DFT results

With scalar-relativistic r²SCAN, we obtain for a free neutral W atom (lowest spin-unrestricted state found) (remark: lacks spin-orbit coupling, which matters here) a net number of unpaired spins of 6.
Calculations on perovskite SrTiO3 with 2 Y substituting for Sr and 1 Sr vacancy per 8 formula units (lowest-energy configuration found, zero stress, space group Pmm2) with r²SCAN+rVV10 (remark: not checked against measurements) yield an oxygen character of the valence-band-edge states of 0.97 and a Ti-projected weight of the conduction band edge of 0.95.